First-principles data

SnSO4 (space group P-1) by r²SCAN+rVV10 => electron effective mass m* along a direction tilted 18° from the reciprocal axis b* 0.51 mₑ, electron effective mass me* at 6° to [10−1] 0.78 mₑ, electron effective mass me* at 23° to [1−11] 1.4 mₑ
CsLaCoO4 (space group P21/m, #11) by r²SCAN+U => conduction-band effective mass along b 16 mₑ, electron effective mass me* along the a direction 16 mₑ
Bi2GaS4Cl (space group C2/m) by r²SCAN+rVV10 => conduction-band effective mass along b 0.22 mₑ, electron mass 13° off the ab-plane normal 0.44 mₑ, conduction-band effective mass at 13° from the a axis 0.48 mₑ
ZrI2 (space group P-1) by r²SCAN+rVV10 => electron effective mass me* at 5° to [111] 2.0 mₑ, electron effective mass me* at 12° to [10−1] 8.1 mₑ, electron effective mass me* at 19° to [01−1] 9.8 mₑ
Rb3BiSc2Se6 (space group C2/m) by r²SCAN+rVV10 => electron mass 19° off the ab-plane normal 1.1 mₑ, conduction-band effective mass along b 1.7 mₑ, conduction-band effective mass at 19° from the a axis 1.9 mₑ
RbLaNb2O7 (space group Imma) by r2SCAN meta-GGA => electron effective mass me* along the a direction 0.40 mₑ, electron effective mass along [001] 0.45 mₑ
Ni5(SeO3)4Br2 (space group P-1, #2) by r²SCAN+U => electron effective mass along [1−10] 2.4 mₑ, electron effective mass along a direction 10° from [001] 44 mₑ
CsKCo2Cl8 (space group P-1, #2) by r²SCAN+U+rVV10 => electron effective mass along a direction 2° from [001] 24 mₑ, conduction-band effective mass at 2° to the b direction 39 mₑ